Task: estimate the r²SCAN+rVV10 result for Cl2 Se1 Zn2 [C2].
Answer: separation ΔE between the top valence band and the next lower band at the hole band edge 0.22 eV, smallest splitting between the lowest and next conduction bands near the conduction band minimum 0.96 eV, minimum VB1–VB2 splitting over states near the VBM 0.00 eV, absolute CBM offset between spin channels 0.00 eV and absolute VBM offset between spin channels 0.00 eV

Task: estimate the DD-RSH-CAM with spin-orbit coupling result for LiBaLaCl₆ (lithium barium lanthanum chloride) [P3].
Answer: computed lowest direct band-to-band transition energy minus band gap in DD-RSH-CAM 0.00 eV